Simulation summary

formula & space group & system & functional & remark & result \\
\hline
Mg$_{2}$Ge & - & film with its surfaces parallel to the (111) planes, approximately 11 Å thick, with Be on the outermost Mg sites & DFT-PBEsol & - & avg. NN distance r$_{NN}$ 2.681 angstrom; vertical distance between the top and bottom atoms 7.715 angstrom; distance from a substituent to the closest unsubstituted atom of the slab 2.600 angstrom \\
tetragonal HfZrO$_{4}$ & I4$_{1}$/a & (110) face, 3.6 Å thick layer & DFT-PBEsol & - & avg. NN distance r$_{NN}$ 1.981 angstrom; film thickness (nucleus to nucleus) 1.919 angstrom; minimum interatomic distance 1.979 angstrom \\
MnP-type PtGe & Pnma & (100) face, 5.8 Å thick layer & DFT-PBE & - & avg. NN distance r$_{NN}$ 2.499 angstrom; film thickness (nucleus to nucleus) 4.925 angstrom; minimum interatomic distance 2.492 angstrom \\
orthorhombic Ag$_{2}$GeS$_{3}$ & Cmc2$_{1}$ & (100) face, 5.8 Å thick layer & DFT-PBEsol & - & avg. NN distance r$_{NN}$ 2.286 angstrom; film thickness (nucleus to nucleus) 3.860 angstrom; minimum interatomic distance 2.193 angstrom \\
Mn$_{2}$P$_{2}$Se$_{5}$S & - & 2D sheet & DFT-PBEsol & not the ground state & avg. NN distance r$_{NN}$ 2.244 angstrom; vertical distance between the top and bottom atoms 3.354 angstrom; length of lattice vector a 6.164 angstrom; unit-cell parameter b 10.72 angstrom; mean nearest-neighbour (NN) separation for selenium 2.215 angstrom; mean nearest-neighbour (NN) separation for sulfur 2.055 angstrom \\
Cr$_{2}$I$_{5}$Br & - & 2D sheet & DFT-PBEsol & - & avg. NN distance r$_{NN}$ 2.615 angstrom; vertical distance between the top and bottom atoms 3.149 angstrom; length of lattice vector a 6.804 angstrom; unit-cell parameter b 11.55 angstrom; average distance from I to its 2 nearest neighbors 2.685 angstrom; average distance from Br to its 2 nearest neighbors 2.500 angstrom \\
trigonal TiTaNbC$_{3}$ & P3m1 & (11-20) face, 6.2 Å thick layer & DFT (LDA) & - & avg. NN distance r$_{NN}$ 2.071 angstrom; film thickness (nucleus to nucleus) 4.691 angstrom; minimum interatomic distance 2.014 angstrom \\
fcc Yb & - & (001) face, 10.7 Å thick layer & DFT-r2SCAN & - & avg. NN distance r$_{NN}$ 3.799 angstrom; film thickness (nucleus to nucleus) 8.137 angstrom; minimum interatomic distance 3.799 angstrom \\
trigonal Pb$_{2}$SnS$_{2}$Se & P3m1 & (11-20) face, 6.4 Å thick layer & DFT-PBE & - & avg. NN distance r$_{NN}$ 2.659 angstrom; film thickness (nucleus to nucleus) 4.182 angstrom; minimum interatomic distance 2.537 angstrom \\
rhombohedral GeBi$_{2}$Te$_{4}$ & R-3m & 2D sheet, thickness 1 layer & rev-vdW-DF2 & - & avg. NN distance r$_{NN}$ 3.038 angstrom; vertical distance between the top and bottom atoms 11.08 angstrom; length of lattice vector a 4.333 angstrom \\
Ga2AlAs3 & Cmc21 & (110) surface, 11.8 Å film & DFT-r2SCAN & - & avg. NN distance r$_{NN}$ 2.422 angstrom; film thickness (nucleus to nucleus) 11.31 angstrom; minimum interatomic distance 2.367 angstrom \\
tetragonal CoSn$_{2}$ & I4/mcm & (101) face, 4.1 Å thick layer & DFT-PBEsol & - & avg. NN distance r$_{NN}$ 2.595 angstrom; film thickness (nucleus to nucleus) 2.745 angstrom; minimum interatomic distance 2.589 angstrom \\
TaN & - & (10-10) film, about 8 Å thick, with V for the outermost Ta & DFT-PBEsol & - & avg. NN distance r$_{NN}$ 2.029 angstrom; vertical distance between the top and bottom atoms 5.219 angstrom; distance from a substituent to the closest unsubstituted atom of the slab 1.957 angstrom \\
rhombohedral Pb$_{4}$SnS$_{2}$Te$_{3}$ & R-3m & (11-20) face, 6.6 Å thick layer & DFT-r2SCAN & - & avg. NN distance r$_{NN}$ 2.875 angstrom; film thickness (nucleus to nucleus) 4.685 angstrom; minimum interatomic distance 2.514 angstrom \\
hexagonal TiMoN$_{2}$ & P-6m2 & (11-20) face, 7.1 Å thick layer & DFT-PBEsol & - & avg. NN distance r$_{NN}$ 2.054 angstrom; film thickness (nucleus to nucleus) 5.602 angstrom; minimum interatomic distance 1.965 angstrom \\
TiFeB2 & Pmn21 & (100) surface, 9.1 Å film & DFT-PBE & not the ground state & avg. NN distance r$_{NN}$ 1.974 angstrom; film thickness (nucleus to nucleus) 7.645 angstrom; minimum interatomic distance 1.768 angstrom \\